methylated amorphous SiO2 (a model of SiOCH), with 2.8 Si-CH3 and 1.4 OH per nm², (2,4-dimethylpentadienyl)(ethylcyclopentadienyl)ruthenium adsorbed, 1.45 nm² cell by transition-state theory on r2SCAN+rVV10 (remark: not checked against measurements; one patch of a glass that a learned potential made; the slab may have a lower form) => Arrhenius activation energy of molecular desorption (250 °C) 0.84 eV, log10 of the prefactor of molecular desorption in s⁻¹ (250 °C) 18.2, log10 of the rate constant of molecular desorption in s⁻¹ (150 °C) 8.2, log10 of the rate constant of molecular desorption in s⁻¹ (250 °C) 10.1, log10 of the rate constant of molecular desorption in s⁻¹ (350 °C) 11.4, log10 of the rate constant of molecular desorption in s⁻¹ (450 °C) 12.3
[MoO2(C2H2O3)(OH)(H2O)]⁻ in aqueous solution, distorted octahedral, singlet, ligand bound by 1 alcohol O and 1 carboxyl O; ligand, in any protonation state: glycolate by ωB97M-V/SMD//B3LYP-D4 with no outer waters => HOMO energy -9.907 eV, LUMO energy (may be a diffuse state) 0.382 eV, continuum solvation energy -283.6 kJ/mol, dipole moment (about the center of mass) 5.36 D
amorphous HfO2 with 6.7 OH per nm², reaction [C4H9S]* + Hf(NEtMe)4 → NEtMe* + [C4H9S]Hf(NEtMe)3 (Hf(NEtMe)4 = tetrakis(ethylmethylamido)hafnium) at a full inhibitor layer of butanethiol (bound by BuSH + OH* → C4H9S* + H2O; 3.3 per nm²), less one molecule per cell,, 1.19 nm² cell by r2SCAN+rVV10 (remark: not checked against measurements; one patch of a glass that a learned potential made) => reaction energy (from the separated reactants to the adsorbed products) 0.29 eV
substitutional F_O defect at the (100) 180° domain wall of Pca2_1 HfO2, with the tetragonal pattern reversed and the polar layers in register, charge +1, defect at (0.25, 0.75, 0.25) of the non-polar parent's cell, 3-fold O site, one defect per 51 Å² of wall by r2SCAN+rVV10 => shortest bond of F (at its best place at the wall) 2.11 Å, Bader charge of F (at its best place at the wall) -0.81 e, shortest bond of F (in its preferred domain) 2.12 Å, Bader charge of F (in its preferred domain) -0.82 e
face-centered cubic Al, interstitial F atom (F_i), in the lowest form on its migration path by RPBE (remark: the same calculation in PBEsol missed its lab check) => relaxation volume 14.9 Å³
SiCl(CH3)3 on Ru(0001) by optB88-vdW//rev-vdW-DF2 (remark: the same calculation in rev-vdW-DF2 missed its lab check) => adsorption energy (negative if bound) -0.78 eV, formation energy (against CH4(g), SiH4(g), HCl(g) and H2(g)) -1.16 eV
adsorbate-free Rh (111) facet, Hf atom (in Cl3Hf; bonded to 3 Cl, and to 3 Rh of the surface) of the adsorbed product of the step HfCl4 → HfCl3* + Cl*, coverage 1.01 per nm² by RPBE ΔSCF on r2SCAN+rVV10 geometries (remark: not checked against measurements; the product may have lower forms; less sure for a transition metal in a compound) => core-level Hf 4f7/2 binding-energy shift (relative to Hf bonded to 4 Cl in gaseous HfCl4, after adding the adsorbate-free surface's work function) -3.50 eV
low-density amorphous InGaZnO4 (5.24 g/cm³), O atom (bonded to 1 In, 1 Ga and 1 Zn; 3.89 Å from the defect) at an O vacancy (charge 0; the missing O was bonded to 2 Ga and 2 Zn; nearest metals Ga at 1.5 Å, Ga at 1.6 Å, Zn at 2.5 Å, Zn at 3.3 Å and Zn at 3.6 Å) by LAK on r2SCAN geometries (remark: such values missed their lab check; a learned potential made the glass) => quadrupole coupling C_Q of ¹⁷O 3.68 MHz